First-principles data

Within HSE06, a (110) film of ScPd (ca. 9 Å thick, outermost scandium exchanged for yttrium) is found to have a calculated band gap of 0.00 eV.
Within r2SCAN+D3(BJ), a neutral O vacancy in Ra2LaOsO6 (Fm-3m) (30-atom cell, from the pure elements) (remark: not the ground state; doubtful: it includes the strain energy of another functional's geometry) is found to have an E_f of 5.32 eV.